Formula; Space group; Functional; Remark; Mixing energy relative to TaMo₃Se₆Te₂ and TaMo₃S₆Te₂ in the Cm structure [meV atom⁻¹]
TaMo3Se2S4Te2; Cm; HSE06+D3(BJ); doubtful: it includes the strain energy of another functional's geometry; -5.992